Simulation summary

compound, case, theory, remark, result
Ti-doped polar orthorhombic ZrO₂ (Pca2₁) with Ti on 6.25% of cation sites, "(001) growth plane, -1% biaxial strain, disorder represented by a single quasi-random Zr₃₀Ti₂O₆₄ supercell", r²SCAN+rVV10, not checked against measurements, "mean static dielectric constant at fixed strain 26.3; out-of-plane static relative permittivity of the film, strain-clamped 28.7; average high-frequency dielectric constant ε∞ 5.18; static dielectric constant for E ∥ a (long axis), clamped cell 22.2; constant-strain static dielectric constant, b-axis component 27.9; low-frequency dielectric constant along [001], the polar axis, at constant strain 28.7"
t-Hf₀.₅Zr₀.₅O₂:Sc (P42/nmc) with 12.5% Sc on the cation sublattice and 3.12% charge-compensating V_O on the O sublattice, "film constrained in plane to the (001) net of the polar phase, biaxially strained by -2%, own lowest-energy orientation, alloy modeled by one Hf₁₄Zr₁₄Sc₄O₆₂ SQS", DFT-LDA, the same calculation in r2SCAN+rVV10 missed its lab check, "mean static dielectric constant at fixed strain 33.2; static εr normal to the film (constant strain, C4 axis along the film normal) 21.4; lowest principal static dielectric constant at constant strain 21.4; intermediate principal low-frequency dielectric constant at constant strain, ionic plus electronic 35.2; largest principal low-frequency dielectric constant, clamped (fixed strain) 43.1"
"HfO₂, polar orthorhombic phase (Pca21)", "(011) film, biaxial in-plane strain of +1%", DFT-LDA, not checked against measurements, "mean static dielectric constant at fixed strain 21.9; out-of-plane static relative permittivity of the film, strain-clamped 22.6; average high-frequency dielectric constant ε∞ 5.15; static dielectric constant for E ∥ a (long axis), clamped cell 19.8; constant-strain static dielectric constant, b-axis component 24.1; low-frequency dielectric constant along [001], the polar axis, at constant strain 21.8"
"Al-substituted rutile TiO₂ (16-f.u. supercell, 2 Al_Ti, 1 oxygen vacancy)", "single-domain Cm phase, lowest-energy configuration sampled, clamped at its stress-free lattice, 0 K, parent rutile axes ordered a ≤ b", GGA-PBEsol, "the same calculation in r2SCAN+rVV10 missed its lab check; functionals disagree over twofold along one direction; functionals disagree on whether it's polar; the cell is polar, so this may be a frozen ferroelectric's response; undoped rutile TiO2 comes out much too soft", orientationally averaged static dielectric constant 172; static εr (E ∥ a) 116; static dielectric tensor component εbb 116; zero-frequency relative permittivity for E ∥ c 286
"monoclinic (P21/c) Hf0.5Zr0.5O2 with Al on 12.5% of the cation sites, Si on 6.25% of the cation sites and compensating vacancies on 3.12% of the O sites", "stress-free, one quasi-random Hf13Zr13Al4Si2O62 cell", GGA-PBEsol, -, "mean static dielectric constant at fixed strain 18.1; lowest principal static dielectric constant at constant strain 16.1; intermediate principal low-frequency dielectric constant at constant strain, ionic plus electronic 19.0; largest principal low-frequency dielectric constant, clamped (fixed strain) 19.3"
"TiO₂/ZrO₂ superlattice (rutile phase, (001) stacking)", "1 and 3 cation planes in turn, stress-free, space group Cmmm, the ideal rutile cell's axes a ≤ b, single domain at 0 K and fixed strain", DFT-LDA, the same calculation in r2SCAN+rVV10 missed its lab check; undoped rutile TiO2 comes out much too soft, orientationally averaged static dielectric constant 62.2; static εr normal to the layers 68.7; static εr (E ∥ a) 59.0; static dielectric tensor component εbb 59.0; zero-frequency relative permittivity for E ∥ c 68.7
t-ZrO₂:Yb (P42/nmc) with 12.5% Yb on the cation sublattice and 3.12% charge-compensating V_O on the O sublattice, "zero external stress, random alloy modelled by one Zr₂₈Yb₄O₆₂ SQS", r²SCAN, the same calculation in r2SCAN+rVV10 missed its lab check, "mean static dielectric constant at fixed strain 35.0; lowest principal static dielectric constant at constant strain 24.2; intermediate principal low-frequency dielectric constant at constant strain, ionic plus electronic 40.1; largest principal low-frequency dielectric constant, clamped (fixed strain) 40.7"
monoclinic (P21/c) ZrO2 with Sr on 6.25% of the cation sites and compensating vacancies on 3.12% of the O sites, "clamped to the polar phase's (001) plane at 0% biaxial strain, in its own lowest orientation, one quasi-random Zr30Sr2O62 cell", r²SCAN, not checked against measurements, "mean static dielectric constant at fixed strain 20.6; out-of-plane static dielectric constant (constant strain, long axis parallel to the film normal, twofold axis perpendicular to it) 17.5; average high-frequency dielectric constant ε∞ 4.75; lowest principal static dielectric constant at constant strain 17.4; intermediate principal low-frequency dielectric constant at constant strain, ionic plus electronic 21.8; largest principal low-frequency dielectric constant, clamped (fixed strain) 22.6"
monoclinic (P21/c) ZrO2 with Gd on 6.25% of the cation sites and compensating vacancies on 1.56% of the O sites, "clamped to the polar phase's (001) plane at -3% biaxial strain, in its own lowest orientation, one quasi-random Zr30Gd2O63 cell", GGA-PBEsol, not checked against measurements, "mean static dielectric constant at fixed strain 19.3; out-of-plane static dielectric constant (constant strain, long axis parallel to the film normal, twofold axis perpendicular to it) 16.9; average high-frequency dielectric constant ε∞ 5.23; lowest principal static dielectric constant at constant strain 16.8; intermediate principal low-frequency dielectric constant at constant strain, ionic plus electronic 19.8; largest principal low-frequency dielectric constant, clamped (fixed strain) 21.3"
monoclinic (P21/c) HfO2 with Ba on 3.12% of the cation sites and compensating vacancies on 1.56% of the O sites, "clamped to the polar phase's (001) plane at +2% biaxial strain, in its own lowest orientation, one quasi-random Hf31BaO63 cell", r²SCAN, not checked against measurements, "mean static dielectric constant at fixed strain 18.0; clamped out-of-plane static permittivity, with the long and twofold axes both in the film plane 20.1; average high-frequency dielectric constant ε∞ 4.52; lowest principal static dielectric constant at constant strain 15.3; intermediate principal low-frequency dielectric constant at constant strain, ionic plus electronic 18.5; largest principal low-frequency dielectric constant, clamped (fixed strain) 20.2"
tetragonal (P42/nmc) Hf0.5Zr0.5O2, "clamped to the polar phase's (101) plane at 0% biaxial strain, in its own lowest orientation, one quasi-random Hf16Zr16O64 cell", r²SCAN+rVV10, this method missed its lab check, "mean static dielectric constant at fixed strain 57.6; static ε^S33 in the film frame, fourfold axis at ~45° to the film normal 48.4; lowest principal static dielectric constant at constant strain 17.5; intermediate principal low-frequency dielectric constant at constant strain, ionic plus electronic 75.2; largest principal low-frequency dielectric constant, clamped (fixed strain) 80.1"
P21/c-phase Hf₀.₅Zr₀.₅O₂ with 6.25% of the cation sites taken by Ta and 3.12% of the anion sites taken by N, "zero external stress, random alloy modelled by one Hf₁₅Zr₁₅Ta₂O₆₂N₂ SQS", r²SCAN, -, "mean static dielectric constant at fixed strain 19.3; lowest principal static dielectric constant at constant strain 16.0; intermediate principal low-frequency dielectric constant at constant strain, ionic plus electronic 20.3; largest principal low-frequency dielectric constant, clamped (fixed strain) 21.7"
"TiO₂/ZrO₂ superlattice (rutile phase, (100) stacking)", "3 and 3 cation planes in turn, stress-free, space group P2, the ideal rutile cell's axes, single domain at 0 K and fixed strain", DFT-LDA, "the same calculation in r2SCAN+rVV10 missed its lab check; the cell is polar, so this may be a frozen ferroelectric's response; undoped rutile TiO2 comes out much too soft", orientationally averaged static dielectric constant 43.4; static εr normal to the layers 44.1; static εr (E ∥ a) 44.1; static dielectric tensor component εbb 49.0; zero-frequency relative permittivity for E ∥ c 37.2
P21/c-phase Hf₀.₅Zr₀.₅O₂ with 3.12% of the cation sites taken by Y and 1.56% of the anion sites taken by H, "zero external stress, random alloy modelled by one Zr₁₆Hf₁₅YO₆₃H SQS", r²SCAN, -, "mean static dielectric constant at fixed strain 18.6; lowest principal static dielectric constant at constant strain 15.5; intermediate principal low-frequency dielectric constant at constant strain, ionic plus electronic 19.4; largest principal low-frequency dielectric constant, clamped (fixed strain) 21.0"
"Zr-doped Pca21 HfO₂, 75% of cation sites, with (010)-layered dopants occupying adjacent cation planes in sequence", fully relaxed Zr₂₄Hf₈O₆₄ supercell, r²SCAN+rVV10, -, "mean static dielectric constant at fixed strain 23.9; static dielectric constant for E ∥ a (long axis), clamped cell 20.7; constant-strain static dielectric constant, b-axis component 25.8; low-frequency dielectric constant along [001], the polar axis, at constant strain 25.3"
"Sn-doped t-Hf₀.₅Zr₀.₅O₂ (P42/nmc, 37.5% Sn on cation sites)", "zero external stress, random alloy modelled by one Sn₁₂Hf₁₀Zr₁₀O₆₄ SQS", GGA-PBEsol, "the same calculation in r2SCAN+rVV10 missed its lab check; the cell is held, and may deform if free; linear only in small fields", "mean static dielectric constant at fixed strain 55.1; lowest principal static dielectric constant at constant strain 16.7; intermediate principal low-frequency dielectric constant at constant strain, ionic plus electronic 56.5; largest principal low-frequency dielectric constant, clamped (fixed strain) 92.1"
"Y,Ti-codoped polar orthorhombic (Pca2_1) Hf₀.₅Zr₀.₅O₂ with Y on 6.25% and Ti on 3.12% of the cation sites and compensating vacancies on 1.56% of the O sites", "zero external stress, random alloy modelled by one Zr₁₅Hf₁₄Y₂TiO₆₃ SQS", GGA-PBEsol, -, "mean static dielectric constant at fixed strain 25.6; static dielectric constant for E ∥ a (long axis), clamped cell 21.8; constant-strain static dielectric constant, b-axis component 26.7; low-frequency dielectric constant along [001], the polar axis, at constant strain 28.4"
perovskite SrSnO3, "(001) film at +1% biaxial strain, space group Pnma, pseudocubic axes a ≤ b, single domain at 0 K and fixed strain", r²SCAN+rVV10 with PBEsol's Born charges and ε∞, not checked against measurements, orientationally averaged static dielectric constant 16.6; out-of-plane static κ 15.8; static εr (E ∥ a) 16.9; static dielectric tensor component εbb 16.9; zero-frequency relative permittivity for E ∥ c 15.8
Ti-site-substituted SrTiO₃ in the perovskite structure (1 C per 4 f.u.), "stress-free, space group P1, pseudocubic axes a ≤ b ≤ c, single domain at 0 K and fixed strain", GGA-PBEsol, "the same calculation in r2SCAN+rVV10 missed its lab check; the cell is polar, so this may be a frozen ferroelectric's response; omits the quantum motion that keeps real SrTiO3 non-polar", orientationally averaged static dielectric constant 62.7; static εr (E ∥ a) 35.3; static dielectric tensor component εbb 54.4; zero-frequency relative permittivity for E ∥ c 98.4
"HfO₂:Gd (Pca2₁, 12.5% cation-site substitution, 3.12% of O sites vacant for charge balance)", "(111) growth plane, +2% biaxial strain, disorder represented by a single quasi-random Hf₂₈Gd₄O₆₂ supercell", r²SCAN+rVV10, not checked against measurements, "mean static dielectric constant at fixed strain 26.8; out-of-plane static relative permittivity of the film, strain-clamped 26.8; average high-frequency dielectric constant ε∞ 4.61; static dielectric constant for E ∥ a (long axis), clamped cell 21.3; constant-strain static dielectric constant, b-axis component 26.8; low-frequency dielectric constant along [001], the polar axis, at constant strain 32.2"
O-deficient orthorhombic Pca2_1 Hf₀.₅Zr₀.₅O₂ with uncompensated vacancies on 1.56% of the O sites, "(001) growth plane, +2% biaxial strain, disorder represented by a single quasi-random Hf₁₆Zr₁₆O₆₃ supercell", GGA-PBEsol, not checked against measurements, "mean static dielectric constant at fixed strain 26.7; out-of-plane static relative permittivity of the film, strain-clamped 26.6; average high-frequency dielectric constant ε∞ 5.56; static dielectric constant for E ∥ a (long axis), clamped cell 22.9; constant-strain static dielectric constant, b-axis component 30.5; low-frequency dielectric constant along [001], the polar axis, at constant strain 26.6"
"P21/c Hf₀.₅Zr₀.₅O₂ with 3.12% of the cations replaced by Sr, charge-balanced by O vacancies at 1.56% site concentration", "film constrained in plane to the (001) net of the polar phase, biaxially strained by 0%, own lowest-energy orientation, alloy modeled by one Zr₁₆Hf₁₅SrO₆₃ SQS", r²SCAN+rVV10, not checked against measurements, "mean static dielectric constant at fixed strain 18.6; out-of-plane static dielectric constant (constant strain, long axis parallel to the film normal, twofold axis perpendicular to it) 15.8; average high-frequency dielectric constant ε∞ 4.71; lowest principal static dielectric constant at constant strain 15.4; intermediate principal low-frequency dielectric constant at constant strain, ionic plus electronic 20.0; largest principal low-frequency dielectric constant, clamped (fixed strain) 20.5"
a (110) superlattice of perovskite SrTiO3 and LaAlO3, "3 and 1 cation planes in turn, stress-free, space group Pmma, pseudocubic axes a ≤ b, single domain at 0 K and fixed strain", r²SCAN+rVV10 with PBEsol's Born charges and ε∞, this method missed its lab check; omits the quantum motion that keeps real SrTiO3 non-polar, orientationally averaged static dielectric constant 105; static εr normal to the layers 91.2; static εr (E ∥ a) 81.3; static dielectric tensor component εbb 81.3; zero-frequency relative permittivity for E ∥ c 153
"(Al, F) co-doped rutile TiO₂ with 1 Al replacing Ti and 1 F replacing O in 8 formula units", "IrO₂-clamped (101) epitaxial film, most stable arrangement identified, space group P1, ideal rutile axis convention, fixed-strain monodomain values at 0 K", r²SCAN+rVV10 with PBEsol's Born charges and ε∞, this method missed its lab check; for one orientation of the dopants; undoped rutile TiO2 comes out much too soft, orientationally averaged static dielectric constant 89.4; out-of-plane static κ 96.9; static εr (E ∥ a) 85.5; static dielectric tensor component εbb 71.5; zero-frequency relative permittivity for E ∥ c 111
polar orthorhombic (Pca21) Hf0.5Zr0.5O2 with Gd on 6.25% of the cation sites and F on 3.12% of the anion sites, "stress-free, one quasi-random Hf15Zr15Gd2O62F2 cell", GGA-PBEsol, -, "mean static dielectric constant at fixed strain 23.9; static dielectric constant for E ∥ a (long axis), clamped cell 20.9; constant-strain static dielectric constant, b-axis component 25.9; low-frequency dielectric constant along [001], the polar axis, at constant strain 24.9"
"P21/c HfO₂ with 3.12% of the cations replaced by Sr, charge-balanced by O vacancies at 1.56% site concentration", "zero external stress, random alloy modelled by one Hf₃₁SrO₆₃ SQS", HSE, -, "mean static dielectric constant at fixed strain 17.1; lowest principal static dielectric constant at constant strain 14.6; intermediate principal low-frequency dielectric constant at constant strain, ionic plus electronic 17.8; largest principal low-frequency dielectric constant, clamped (fixed strain) 19.0"
t-ZrO₂:Li (P42/nmc) with 6.25% Li on the cation sublattice and 4.69% charge-compensating V_O on the O sublattice, "zero external stress, random alloy modelled by one Zr₃₀Li₂O₆₁ SQS", r²SCAN, "the same calculation in r2SCAN+rVV10 missed its lab check; the tetragonal cell is distorted, and is tetragonal only on average; linear only in small fields", "mean static dielectric constant at fixed strain 33.5; lowest principal static dielectric constant at constant strain 25.2; intermediate principal low-frequency dielectric constant at constant strain, ionic plus electronic 30.9; largest principal low-frequency dielectric constant, clamped (fixed strain) 44.3"
"monoclinic ZrO₂ (P21/c) with 3.12% of its metal sites occupied by Sn and 1.56% of its O sites empty, the vacancies being uncompensated", "zero external stress, random alloy modelled by one Zr₃₁SnO₆₃ SQS", r²SCAN, not checked against measurements, "mean static dielectric constant at fixed strain 20.9; average high-frequency dielectric constant ε∞ 4.97; lowest principal static dielectric constant at constant strain 17.3; intermediate principal low-frequency dielectric constant at constant strain, ionic plus electronic 21.9; largest principal low-frequency dielectric constant, clamped (fixed strain) 23.4"
polar Pca2₁ ZrO₂ with anion-site N at 3.12% and charge-compensating O vacancies at 1.56% of the O sites, "(001) film under -2% biaxial epitaxial strain, Zr₃₂O₆₁N₂ cell", r²SCAN+rVV10, not checked against measurements, "mean static dielectric constant at fixed strain 23.5; out-of-plane static relative permittivity of the film, strain-clamped 26.7; average high-frequency dielectric constant ε∞ 5.15; static dielectric constant for E ∥ a (long axis), clamped cell 20.2; constant-strain static dielectric constant, b-axis component 23.6; low-frequency dielectric constant along [001], the polar axis, at constant strain 26.7"
"Al,Y-codoped polar orthorhombic (Pca2_1) Hf₀.₅Zr₀.₅O₂ with Al on 3.12% and Y on 3.12% of the cation sites and compensating vacancies on 1.56% of the O sites", "zero external stress, random alloy modelled by one Hf₁₅Zr₁₅AlYO₆₃ SQS", r²SCAN, -, "mean static dielectric constant at fixed strain 23.9; static dielectric constant for E ∥ a (long axis), clamped cell 19.8; constant-strain static dielectric constant, b-axis component 25.6; low-frequency dielectric constant along [001], the polar axis, at constant strain 26.2"
"Hf₀.₅Zr₀.₅O₂:Zn (Pca2₁, 3.12% cation-site substitution, 1.56% of O sites vacant for charge balance)", "zero external stress, random alloy modelled by one Zr₁₆Hf₁₅ZnO₆₃ SQS", GGA-PBEsol, -, "mean static dielectric constant at fixed strain 24.3; static dielectric constant for E ∥ a (long axis), clamped cell 21.1; constant-strain static dielectric constant, b-axis component 26.3; low-frequency dielectric constant along [001], the polar axis, at constant strain 25.7"
"P21/c HfO₂ with 6.25% of the cations replaced by Al, charge-balanced by O vacancies at 1.56% site concentration", "film constrained in plane to the (001) net of the polar phase, biaxially strained by 0%, own lowest-energy orientation, alloy modeled by one Hf₃₀Al₂O₆₃ SQS", r²SCAN+rVV10, not checked against measurements, "mean static dielectric constant at fixed strain 17.1; out-of-plane static dielectric constant (constant strain, long axis parallel to the film normal, twofold axis perpendicular to it) 14.6; average high-frequency dielectric constant ε∞ 4.50; lowest principal static dielectric constant at constant strain 14.3; intermediate principal low-frequency dielectric constant at constant strain, ionic plus electronic 18.2; largest principal low-frequency dielectric constant, clamped (fixed strain) 18.8"